DFT results

compound & space group & functional & result \\
\hline
Cs2NaRuF6 & Fm-3m & DFT-r2SCAN & fluorine electric field gradient (V$_{zz}$) 12.4 ×10²¹ V/m²; EFG asymmetry (F) 0.00 \\
BaEr$_{2}$Se$_{4}$ & Pnma & r²SCAN+rVV10 & m$_{h}$* (∥ a) 0.34 m_0; c-axis hole effective mass 1.4 m_0; b-axis hole effective mass 2.0 m_0 \\
Y$_{3}$RuIn$_{3}$Ge$_{2}$ & P$\bar{6}$2m & DFT-r2SCAN & Y 4d partial density of states at the Fermi level per eV per Y atom 0.48; Ru 4d partial density of states at the Fermi level per eV per Ru atom 0.28; In 5s partial density of states at the Fermi level per eV per In atom 0.017; In 5p partial density of states at the Fermi level per eV per In atom 0.13; Ge 4s partial density of states at the Fermi level per eV per Ge atom 0.005; Ge 4p partial density of states at the Fermi level per eV per Ge atom 0.077 \\
Rb3Ag2PdBr9 & P-3m1 & r²SCAN+rVV10 & intensity reflection coefficient at 450 nm 9 %; intensity reflection coefficient at 550 nm 26 %; intensity reflection coefficient at 633 nm 37 %; intensity reflection coefficient at 650 nm 37 % \\
KCo(CO$_{3}$)(PO$_{4}$) & P$\bar{1}$ & r²SCAN+U & magnetic moment at the Co site 1.13 μB \\
W3MoTe2Se6 & P-6m2 & r²SCAN shifted to the HSE06 gap + spin-orbit coupling & n$_{∞}$ 3.65; high-frequency dielectric constant ε$_{∞}$ 13.3; real refractive index (589 nm) 4.29; birefringence in the long-wavelength limit 0.768; birefringence at 589 nm 1.166; direct optical absorption onset E$_{onset}$ at 1 μm⁻¹ 1.35 eV \\
LiTlSiF$_{6}$ & P312 & DFT-r2SCAN & electron effective mass m$_{n}$* (density of states) 2.1 m_0; N$_{c}$ at room temperature 7.7e+19 cm⁻³; E$_{CB2}$ − E$_{CB1}$ 1.55 eV; m$_{h}$ 1.4 m_0; hole DOS effective mass 2.4 m_0; valence-band effective DOS at room temperature 9.4e+19 cm⁻³ \\
NiCuGaAl & F$\bar{4}$3m & DFT-r2SCAN & plasma energy 7.47 eV; RMS Fermi velocity 10.9 ×10⁵ m/s; electrical resistivity times electron MFP 9.60 ×10⁻¹⁶ Ω m² \\